1. HfWRuC (P-6m2), neutral W vacancy, 32-atom cell: r2SCAN density of states within about 0.4 eV of the Fermi energy 0.552 states/eV per atom
2. monoclinic Pd₅Au (C2/m), neutral missing Pd atom (site 3 of 3), supercell of 36 atoms: r²SCAN+SOC density of states within about 0.4 eV of the Fermi energy 1.470 states/eV per atom
3. Au₃SnBi₃, thin film exposing the (101̄1) face, thickness ≈ 14 Å, indices referred to the ordered cell: PBEsol work function 4.07 eV
4. YPdNiIn, thin film exposing the (110) face, thickness of about 9 Å, with substitution of the outermost In by Tl: PBEsol mean NN distance 2.692 Å, thickness between the outermost atoms 7.331 Å, minimum distance d_min from a substitution site to any atom in the rest of the slab 2.743 Å
5. TbRu2P2 (I4/mmm): r2SCAN cell volume per atom 15.6 Å³ per atom
6. YFeF6 (C2/m), sheet, 1 layer: LDA total magnetic moment per atom 0.62 μB/atom
7. Y2ZnAl (P4/mmm), (110) surface, 10.0 Å film: PBEsol work function 3.57 eV
8. triclinic ordered Rb₀.₇₅K₀.₂₅Cl₂ (P1): PET-MAD-S 1.6 (machine-learned potential) transverse elastic wave velocity in the polycrystal 1.407 km/s, θD from elastic constants 143.7 K
9. hexagonal La₆AuIn₂ (P6̄2m): r2SCAN cell parameter a 9.184 Å, unit-cell parameter c 3.991 Å, crystal density 7.178 g/cm3, mean NN distance 3.288 Å, average distance between Au and its 6 nearest neighbours 3.092 Å
10. NbWS2Te2 (Cm): TM density of states within about 0.4 eV of the Fermi energy 0.525 states/eV per atom
11. Hg2Zn3S2Te3 (Imm2), (010) surface, 4.2 Å film: MS0 E_vac − E_VBM 4.73 eV
12. trigonal ordered Hf₀.₅Zr₀.₅C (P3̄m1): vdW-DF-cx density of states within about 0.4 eV of the Fermi energy 0.155 states/eV per atom
13. monoclinic Zr₂AuAl₂ (C2/m), Ga dopant on an Au site, 1/6 substitution: HSE06 density of states within about 0.4 eV of the Fermi energy 0.415 states/eV per atom
14. zinc metagermanate ilmenite, Co dopant on a Zn site, 1/8 substitution: LDA net μ_spin per cell 3 μB, max. atomic spin moment ms 2.517 μB
15. rhombohedral PbCdSTe(112̄0) slab (R3m), 4.2 Å thick film: AM05 electron affinity (EA) 3.28 eV
16. Nb2Co3Al (P63/mmc): LDA density of states within about 0.4 eV of the Fermi energy 1.306 states/eV per atom